DFT results

FePtNi6 (P4/mmm, no. 123) was studied in r²SCAN, where its density of states N(E) averaged over approximately EF ± 0.4 eV equals 0.940 states/eV per atom, its degree of spin polarisation around EF equals -65.92 % and its maximum local spin moment equals 3.168 μ_B.

rutile IrO2 was studied in GGA-PBEsol, where its density of states N(E) averaged over approximately EF ± 0.4 eV equals 0.481 states/eV per atom.

Within TPSS, BaPd2As2 (P4/mmm, no. 123) is found to have a density of states N(E) averaged over approximately EF ± 0.4 eV of 0.526 states/eV per atom.

Within GGA-PBEsol, GeSi8C3 (P3m1, no. 156) is found to have a density of states N(E) averaged over approximately EF ± 0.4 eV of 0.220 states/eV per atom.

B1 HfC was studied in DFT-LDA, where its density of states N(E) averaged over approximately EF ± 0.4 eV equals 0.144 states/eV per atom.

ZnFe7 (Im-3m, no. 229) (distant dopant pair) was studied in vdW-DF-C09, where its density of states N(E) averaged over approximately EF ± 0.4 eV equals 0.803 states/eV per atom, its degree of spin polarisation around EF equals 4.21 %, its cell spin magnetic moment equals 32.54 μ_B and its maximum local spin moment equals 2.345 μ_B.

Within GGA-PBE, a Cl-for-Se substitution in cubic CoSe2 (Pa-3, no. 205) (Cl doping level: 12.5%) is found to have a density of states N(E) averaged over approximately EF ± 0.4 eV of 0.625 states/eV per atom, a degree of spin polarisation around EF of 7.91 %, a cell spin magnetic moment of 2.825 μ_B and a maximum local spin moment of 0.701 μ_B.

Within r2SCAN+D4, Hg2STe (R3m, no. 160) is found to have a density of states N(E) averaged over approximately EF ± 0.4 eV of 0.065 states/eV per atom.

Within GGA-PBEsol, a Cl-for-Se substitution in Cu3Se2 (P-42_1m, no. 113) (Cl doping level: 12.5%) is found to have a density of states N(E) averaged over approximately EF ± 0.4 eV of 0.489 states/eV per atom.

A neutral W monovacancy in C15 HfW2 (cell size N_atoms = 24) was studied in r2SCAN+rVV10, where its density of states N(E) averaged over approximately EF ± 0.4 eV equals 0.637 states/eV per atom.

Within GGA-PBE, HfZr2Ti3H6 (Pm, no. 6) is found to have a density of states N(E) averaged over approximately EF ± 0.4 eV of 0.619 states/eV per atom and a ΔE_mix vs. Pm ZrTiH2 and Pm HfTiH2 of 1.187 meV atom⁻¹.

A neutral Ni monovacancy in CoNiCu (P3m1, no. 156) (cell size N_atoms = 27) was studied in GGA-PBE, where its density of states N(E) averaged over approximately EF ± 0.4 eV equals 1.087 states/eV per atom, its degree of spin polarisation around EF equals -65.96 %, its cell spin magnetic moment equals 19.96 μ_B and its maximum local spin moment equals 1.805 μ_B.